Computed values

Within r2SCAN+rVV10, Cs4I3Cl (space group Cmmm) is found to have a VB1–VB2 splitting of 0.01 eV.

half-Heusler ScNiBi (space group F-43m) was studied in DFT (r2SCAN), where its Sc 3d PDOS per atom integrated over occupied states equals 1.9, its barycentre of the filled part of the Sc 3d band referenced to the valence band edge Ev equals -2.28 eV, its Ni 3d PDOS per atom integrated over occupied states equals 9.0, its barycentre of the filled part of the Ni 3d band referenced to the valence band edge Ev equals -2.15 eV, its Bi 6s PDOS per atom integrated over occupied states equals 1.7 and its barycentre of the filled part of the Bi 6s band referenced to the valence band edge Ev equals -11.78 eV.

Within DFT (r2SCAN), ScRuIrAl (space group F-43m) is found to have a Fermi-level density of states g(EF) in the presence of SOC of 0.65 per eV per atom and an atomization energy per atom with SOC of 5.89 eV atom⁻¹.

oP10-chromium tetraboride was studied in DFT (r2SCAN) (remark: metallic, and in good metals electrons carry most of the heat), where its electronic thermal conductivity LσT at 300 K (Wiedemann–Franz) equals 47 W/m-K, its K/G equals 1.01, its vl equals 12.3 km/s, its sound velocity vT (shear mode) equals 8.04 km/s, its mean sound velocity vm equals 8.81 km/s, its Debye temperature TD equals 1353 K and its lower limit of lattice thermal conductivity equals 4.2 W/m-K.

LaIrAl4 (space group Pmma) was studied in DFT (r2SCAN), where its calculated Eg equals 0.00 eV.

Within DFT (r2SCAN), Mg4Zn (space group I4/m) is found to have an absorptive part of the interband relative permittivity at 3 eV of 2.6 and an absorptive part of the interband relative permittivity at 5 eV of 0.52.

CrMo2Se4S2 (space group Pc) was studied in r2SCAN+rVV10, where its stiffness coefficient c11 equals 45.0 GPa, its stiffness coefficient c12 equals 15.8 GPa, its stiffness coefficient c13 equals 19.2 GPa, its stiffness coefficient c22 equals 177 GPa, its stiffness coefficient c23 equals 38.3 GPa and its stiffness coefficient c33 equals 170 GPa.

Dy2AuAl6Si4 (space group R-3m) was studied in DFT (r2SCAN), where its reflectance at a wavelength of 450 nm equals 48 %, its reflectance at a wavelength of 550 nm equals 49 %, its reflectance at a wavelength of 633 nm equals 51 % and its reflectance at a wavelength of 650 nm equals 51 %.

CaCrF4 (space group I4/mcm) was studied in r2SCAN+U, where its basal-plane hole effective mass equals 36 m₀ and its c-axis hole effective mass equals 18 m₀.

Within DFT (r2SCAN), MgIr4ZnGa2 (space group P4/mmm) is found to have an average interband ε₂ between 800 and 2500 nm of 14.

Within DFT (r2SCAN), MgNi4As2 (space group P4_2/mnm) is found to have an E_f of -0.32 eV atom⁻¹.

Within DFT (r2SCAN), Sc4RhIr (space group C2/c) is found to have a main component Vzz of the EFG tensor at Rh of -13.8 ×10²¹ V/m² and a quadrupole asymmetry parameter for rhodium of 0.62.